First-principles data

ωB97X-D3(BJ) gives gaseous MoCl5(SH)⁻ (doublet, anion of: pentachloro(sulfanyl)molybdenum) a max. bond angle Cl-Mo-S of 177 °.